Calculations on a Ga atom (neighbours O at 1.89, 1.95, 1.95, 1.95 and 2.01 Å; nearest metal Ga at 3.10 Å; 2.7 Å from the defect) at interstitial H (charge 0; as H on metal; nearest metals Zn at 1.8 Å, Ga at 2.6 Å, Ga at 2.7 Å, Ga at 2.8 Å and Ga at 2.9 Å) in amorphous Ga-Zn oxide (Ga:Zn = 1:1) with DFT-r2SCAN (remark: a learned potential made the glass; this form is never the stable one in HSE06) yield a l = 0 component of the spin population in the atom's PAW augmentation sphere of -0.001 electrons, a p-projected spin density integrated over the atomic PAW sphere of -0.001 electrons and an atomic d spin population ρ_d within the PAW radius of 0.000 electrons.
Calculations on SiMe3(NMe2) adsorbed on TiN(111), with a full layer of O in the places of the next N (coverage 1.08 per nm², intact) with vdW-DF2 (remark: an idealized termination; a bond of the surface opens) yield a shortest N(adsorbate)-Ti(surface) bond length of 2.18 Å.
Calculations on an O atom (bonded to 2 Ga and 1 Zn at 1.82 to 2.01 Å) in In-Ga-Zn oxide (amorphous, 1:1:2 metal atomic ratio) (no defects, quench #6) with r2SCAN with semicore states (remark: such values missed their lab check; a learned potential made the glass) yield a ¹⁷O quadrupolar coupling constant C_Q of 5.15 MHz.
With DFT-PBEsol, we obtain for Si-doped polar orthorhombic HfO₂ (Pca2₁) with Si on 6.25% of cation sites (zero stress, one Hf₃₀Si₂O₆₄ SQS supercell, coherent switching, oxygen moving across the cation planes, Pbcm pathway) (remark: the same calculation in r2SCAN+rVV10 missed its lab check; real films switch at far lower fields) an intrinsic coercive field for forward switching, from the steepest slope of the energy path of 20.8 MV/cm and an intrinsic coercive field from max. dE/dP along the path, backward switching of 20.7 MV/cm.